gaseous CoBr, name: cobalt monobromide by G0W0@ωB97X-D3(BJ)//ωB97X-D3(BJ) (remark: not checked against measurements) → binding energy of occupied level 1 (counted from the highest, with levels of like energy grouped) 8.2 eV, binding energy of occupied level 2 (counted from the highest, with levels of like energy grouped) 8.8 eV, binding energy of occupied level 3 (counted from the highest, with levels of like energy grouped) 9.5 eV, binding energy of occupied level 4 (counted from the highest, with levels of like energy grouped) 9.5 eV, binding energy of occupied level 5 (counted from the highest, with levels of like energy grouped) 10.1 eV, binding energy of occupied level 6 (counted from the highest, with levels of like energy grouped) 10.6 eV
4H-CSi [P63mc], Al_Si-C_i pair, 4H polytype, charge +3, Cs symmetry, atom: the defect's C, with 2 C and 1 Al as neighbours by r2SCAN meta-GGA (remark: further local modes may be missing) → on-site force constant (stiffest axis, with all other atoms held) 84.0 eV/Å², on-site force constant (middle axis, with all other atoms held) 14.7 eV/Å², on-site force constant (softest axis, with all other atoms held) 10.0 eV/Å²
(101) face of α-cristobalite (SiO2) bearing 4.9 single silanols (≡Si–OH) per square nanometre, reaction O-H* + SiH2(NMe2)2 → O-SiH2(NMe2)* + HNMe2 (first ligand exchange), 1.63 nm² cell by rev-vdW-DF2//r2SCAN+rVV10 (remark: not checked against measurements; other bonds change too) → reaction energy (from the separated reactants to the separated products) -0.81 eV, reaction energy (from the separated reactants to the adsorbed products, before desorption) -1.54 eV, desorption energy of the gaseous product 0.74 eV
bare anatase TiO2(101), C atom (bonded to 2 O and C) of intact adsorbed acetic acid, coverage 0.86 per nm² by PBEsol ΔSCF on r2SCAN+rVV10 geometries (remark: less sure, as electrons probably drifted into a level that the hole pulls down) → core-level C 1s binding energy (from the vacuum level of the adsorbate-free surface, calibrated to one measured line) 294.69 eV
reaction Pt(MeCp)(CH3)3(g) + 9 NH3(g) → Pt(s) + 9 HCN(g) + 17 H2(g) by rev-vdW-DF2 (remark: this method missed its lab check, putting depositions too far uphill) → electronic reaction energy 19.11 eV, reaction free energy with each gas at 1 bar (200 °C) 5.48 eV, reaction free energy with each gas at 1 bar (300 °C) 3.43 eV, reaction free energy with each gas at 1 bar (400 °C) 1.34 eV
wurtzite AlN [P63mc], Be on Al's site next to Ge on Al's site, charge +1, spin 1/2, about C1 symmetry, nucleus: Al with 4 N at 1.87 to 1.90 Å, 1.89 Å from the atom with the most spin by DD-PBE0 on HSE06 geometries → quadrupole coupling eQVzz/h of ²⁷Al 5.11 MHz, net spin on the atom (in its Voronoi cell) -0.002 electrons
GaAl3P4 [P-43m], Au on Al's site, an ordered alloy, in the growth that favours it most, with chemical potentials relative to the elements of 0 eV for Au and -1.18 eV for Al by r2SCAN with HSE06 band edges (remark: not checked against measurements) → formation energy with Fermi level at valence band top (charge +1) 1.65 eV, formation energy with Fermi level at valence band top (charge 0) 2.00 eV, formation energy with Fermi level at valence band top (charge -1) 3.04 eV, formation energy with Fermi level at valence band top (charge -2) 4.54 eV, formation energy with Fermi level in mid gap 1.89 eV
substrate-free ZrO2 film 6 cation layers thick, cut parallel to the (001) plane of the antipolar Pbca crystal, indexed on a 10.1 × 5.3 × 5.1 Å cell, with 5 H2O taken up on each face per 53 Å² cell by r2SCAN on r2SCAN+rVV10 geometries (remark: the same calculation in r2SCAN+rVV10 missed its lab check; the bare film is only metastable) → energy change from the bare film (per H2O taken up, negative if favorable) -1.436 eV
amorphous In-Ga-Zn oxide (In:Ga:Zn = 1:3:2), Ga atom (bonded to 5 O; to 4 O without the defect; 2.57 Å from the defect) at interstitial H (charge -1; as a hydroxyl; nearest metals Zn at 2.3 Å, Zn at 2.4 Å, Ga at 2.6 Å, In at 2.6 Å and In at 3.0 Å) by HSE06 on r2SCAN geometries (remark: such values missed their lab check; a learned potential made the glass; metals trap two of the electrons, and in HSE06 such forms are almost never as stable as charge +1) → quadrupole coupling C_Q of ⁷¹Ga 14.7 MHz
OZn [P63mc], wurtzite structure, in biaxial tension in (0001), equal strains in the plane, free along its normal by r2SCAN meta-GGA → strain normal to the plane (at 6.5% biaxial strain) -9.2 %, strain normal to the plane (at 7% biaxial strain) -15.7 %, strain normal to the plane (at 8% biaxial strain) -16.7 %
reactant complex of the gas-phase abstraction Ru(CH3)Cp(CO)2 + Cl → Ru(CH2)Cp(CO)2 + HCl, doublet by ωB97X-D3(BJ) → entropy at 298 K and 1 bar relative to the separated reactants -107.8 J/(mol K), Ru-Cl distance (additional bond between the two reactants) 2.74 Å, Ru-Cl Mayer bond order (additional bond between the two reactants) 0.55, total Hirshfeld charge on the first reactant's atoms 0.35 e, net spin population on the first reactant's atoms 0.70
first intermediate in the aqueous cleavage of the Ge-Ge bond of Ge(GeH3)(OH)F-GeH3 (a cluster model of germanium) by HF2⁻, 3 further explicit waters, etchant at 1 mol/L, associative path; at this point: adduct by ωB97M-V/SMD//B3LYP-D4 → Ge-Ge Wiberg bond order (bond to the leaving group) 0.93, intrinsic atomic orbital charge on the central Ge 0.99 e, intrinsic atomic orbital charge on the leaving Ge 0.26 e
alpha-Al2O3 [R-3c], C on O's site next to C on O's site, charge 0, C1 symmetry by PBEsol at r2SCAN's lattice → bond length C-C (at the defect) 1.435 Å
NNb [Fm-3m], under a constant hydrostatic tension of 2 GPa, in tension along [111], other stresses relaxed, stress and strain counted from the hydrostatic state by RPBE (remark: in r2SCAN the structure is unstable, or nearly so, even before it's strained) → true tensile stress (at 30% tensile strain) 63.5 GPa, true tensile stress (at 32.5% tensile strain) 68.7 GPa, true tensile stress (at 35% tensile strain) 73.5 GPa, true tensile stress (at 37.5% tensile strain) 77.7 GPa, true tensile stress (at 40% tensile strain) 81.2 GPa, true tensile stress (at 42.5% tensile strain) 83.9 GPa
NH3* → NH2* + H* on Cp-precovered Ru(10-15) (1.8 Cp/nm²), 1.69 nm² cell by optB88-vdW//rev-vdW-DF2 (remark: the same calculation in rev-vdW-DF2 missed its lab check on clean surfaces' barriers) → activation barrier from the adsorbed reactant 0.93 eV, reverse activation barrier from the separately adsorbed products 1.57 eV
interstitially incorporated O2 molecule in amorphous gallium-zinc oxide (Ga:Zn molar ratio of 5:1), at a site beside a void where it rests at charge 0 as a triplet O2 molecule, with O bonded to no metal, and O bonded to no metal by DD-PBE0 (remark: a learned potential made the glass; not checked against measurements, and a related check on crystals missed; one site in one model) → effective correlation energy U 0.67 eV
transition state of the gas-phase ligand metathesis of SiH2ClCH3 with AlH3 yielding SiH3Cl and AlH2(CH3), singlet path by ωB97X-D3(BJ) → magnitude of the imaginary frequency 176 cm-1, Si-Al distance (additional bond between the two reactants) 2.59 Å, Si-Al Mayer bond order (additional bond between the two reactants) 0.33, total Hirshfeld charge on the first reactant's atoms 0.00 e
dissociation of adsorbed Al(CH3CH(CH2)CH3)3I into adsorbed Al(CH3CH(CH2)CH3)2I and adsorbed CH3CH(CH2)CH3 on Al-terminated D0₂₃-ZrAl3(110) by harmonic transition-state theory on RPBE//rev-vdW-DF2 (remark: an earlier saddle may be higher; the saddle is mainly another motion than the bond's breaking) → log10 of the backward rate constant in s⁻¹ (300 °C, per site at unit coverages) 0.6
amorphous In-Ga-Zn oxide (In:Ga:Zn = 10:1:1), In atom (bonded to 4 O; 3.67 Å from the defect) at an O vacancy with one H 3.1 Å away (charge -1; as H on metal; the missing O was bonded to 4 In; the metals nearest to the vacant site are In at 1.7 Å, In at 1.9 Å, In at 2.2 Å, In at 3.1 Å and In at 3.7 Å) by HSE06 on r2SCAN geometries (remark: such values missed their lab check, which had only other elements; a learned potential made the glass; it may ionize in a larger cell; metals trap two of the electrons, and in HSE06 such forms are almost never as stable as charge +1) → quadrupole coupling C_Q of ¹¹⁵In 113 MHz
one O atom on free-standing graphene with a six-atom hole (one ring) whose 6 rim atoms are replaced by O by r2SCAN+rVV10 (remark: not checked against measurements; roughly relaxed, and needn't be a minimum or a saddle) → energy relative to the free atom (held at the neck of the widest channel) -0.21 eV
one chlorine atom introduced into the amorphous Ta4N structure, in one cell, at the most stable site, with nearby atoms Ta 2.42, Ta 2.48, Ta 2.48, Ta 2.49, Ta 2.63, N 2.70, Ta 2.74 Å away, without zero-point energy by r2SCAN meta-GGA (remark: not checked against measurements; a most stable site has a host atom moved to another place, and a lower one may have been missed; a learned potential made the glass) → solution energy at the most stable site (per atom, from Cl2 gas) -0.70 eV
short-circuited RuAl(110)/Hf0.5Zr0.5O2(001)/RuAl(110) capacitor with a ferroelectric Pca2_1 film, 8 cation planes thick, ordered alloy, CsCl-type RuAl strained to fit the film, abrupt single-domain model, polarization counted from cubic fluorite, with 1/2 O added and 1/2 H added for each outermost cation at its top interface, at the bottom electrode by RPBE on r2SCAN+rVV10 geometries (remark: the same calculation in r2SCAN+rVV10 missed its lab check; includes any change in the interface's bonding) → change in the electron barrier on polarization switching (pointing away from the electrode minus toward it) -0.10 eV
gas-phase ligand exchange Cu(hfac)(cod) + AlH3 → CuH(cod) + AlH2(hfac), cod: 1,5-cyclooctadiene, hfac: hexafluoroacetylacetonate by transition-state theory with Eckart tunneling on ωB97M-V//ωB97X-D3(BJ) (remark: not checked against measurements; in ωB97M-V at 300 °C it's limited by collisions, so only an upper bound; overstated, as the saddle lies below the reactants) → log10 of the rate constant in cm³ molecule⁻¹ s⁻¹ (100 °C, high-pressure limit) -9.4, log10 of the rate constant in cm³ molecule⁻¹ s⁻¹ (200 °C, high-pressure limit) -9.3, log10 of the rate constant in cm³ molecule⁻¹ s⁻¹ (300 °C, high-pressure limit) -9.3, log10 of the rate constant in cm³ molecule⁻¹ s⁻¹ (400 °C, high-pressure limit) -9.3
bare Cu(111) surface, Ti atom (in C4H12N2Ti; bonded to 2 N, and to 4 Cu of the surface) of the adsorbed product of the step Ti(NMe2)3* → Ti(NMe2)2* + NMe2* (earlier: Ti(NMe2)4 dissociates at its bond to NMe2), coverage 1.14 per nm² by RPBE ΔSCF on r2SCAN+rVV10 geometries (remark: its lab check passed, but had no case like this; its calibration, in a metal, may not carry over; the product may have lower forms; less sure for a transition metal in a compound) → core-level Ti 2p3/2 binding energy (from the Fermi level, calibrated to one measured line) 454.74 eV